InAs, vanadium-for-In substitution, neutral, 2 unpaired electrons by DFT-HSE06 => on-site force constant of V (in any direction) 10.0 eV/Å²